DFT results

InGaZnO4 quenched into the amorphous state at 270 K ps⁻¹, H atom (neighbours Zn at 1.79 Å (which has 4 O); nearest O at 2.00 and 2.31 Å) with the most spin in its sphere at interstitial H (charge 0; as H on metal; nearest metals Zn at 1.8 Å, Ga at 2.3 Å, Zn at 2.4 Å, Ga at 2.5 Å and Ga at 3.3 Å) by DFT-r2SCAN (remark: a learned potential made the glass; the structure isn't a minimum in HSE06; this form is never the stable one in HSE06) => Fermi contact term of the ¹H hyperfine interaction 1005 MHz, smallest-magnitude eigenvalue of the ¹H hyperfine matrix 1002 MHz, intermediate-magnitude principal value of the ¹H hyperfine tensor 1007 MHz, ¹H hyperfine interaction along the principal axis of strongest coupling 1008 MHz